DFT results

SiO₂(101) (α-cristobalite, 4.9 single silanols/nm²), band of the O-H stretch of hydrogen-bonded OH bonded to Si (2 modes per cell) at the reacting site before the step Hf-O-H* + InMe3 → Hf-O-InMe2* + CH4 (earlier: HfCl4 binds at O-H and loses Cl as HCl, then H2O replaces the grafted group's Cl with OH, releasing HCl (three times)), computational cell 1.6 nm² in area; rev-vdW-DF2; average interatomic distance in the bonds that stretch 0.995 angstrom